compound	symmetry	case	theory	remark	most stable charge state at the dislocation core with the Fermi level at mid-gap [e]	most stable charge state in the bulk with the Fermi level at mid-gap [e]
hexagonal SiC (silicon carbide)	P63mc	substitutional C on the Si site at the C core of the 90° Shockley partial on the basal plane, 4H polytype, Burgers vector 1/3⟨1-100⟩, line along ⟨11-20⟩, glide plane (0001), core structure: glide set, with the double-period reconstruction, one defect per 12.3 Å of line	HSE06 on r2SCAN geometries	not checked against measurements	0.00	0.00